Calculations on CuF (F-43m, No. 216) with B3LYP yield a magnetic moment of 0.00 μB/atom.